DFT results

1. Sc4Ir2PdZn (R-3m): HSE06 mean density of states in a window of roughly ±0.4 eV centred on E_F 0.411 states/eV per atom